| Compound | Method | Result |
|---|---|---|
| oxygen on a monolayer of Al on Re on Al(111) | HSE06 (our DFT code, free layers: 2, k points: 12, layers: 4) | O adsorption energy at 1/4 ML -4.24 eV; O adsorption energy from 1/4 to 1/2 ML -4.19 eV; O adsorption energy from 1/2 to 1 ML -5.27 eV |
| oxygen on a monolayer of Pt on Pt on Os(0001) at +4% strain | r2SCAN (VASP, free layers: 2, k points: 12, layers: 4, spin orbit: False) | O adsorption energy at 1/4 ML -1.22 eV; O adsorption energy from 1/4 to 1/2 ML -0.83 eV; change in work function at 1/4 ML 0.16 eV; upright O vibration at 1/4 ML 444 cm⁻¹ |